crystal; case; method; remark; newly formed Cl-Si bond length in the product [Å]; newly formed Si-O bond length in the product [Å]
dehydrated surface of amorphous SiO2 bearing strained, exposed Si centers and 1.4 free OH groups per square nanometer; reaction SiH3Cl → SiH3* + Cl*, A = 1.45 nm² per cell; r2SCAN+rVV10; "one patch of a glass that a learned potential made; the slab has a lower form"; 2.03; 1.62